Simulation summary

At the PET-OMAD-S (machine-learned potential) level, GaAlAs2 (space group P21/m) shows a cell volume per atom of 23.4 Å^3/atom.